Calculated properties

compound & symmetry & theory & net spin moment [μB/atom] \\
\hline
TiAg & Pm-3m & GGA-PBE & 0.53 \\
hexagonal Li2O8Ti3V & P63mc, hexagonal & r²SCAN & 0.00 \\